First-principles data

Within GFN1-xTB (tight binding), Pt₃Se₈Sn (P3̄m1, #164) (remark: doubtful: it relaxed to a cell whose proportions differ from the given one's by over 8%) is found to have an atomic volume of 19 A^3/atom.
CoNi₂PtSi₅ (P3m1, #156) was studied in r2SCAN, where its atomic volume equals 13 A^3/atom.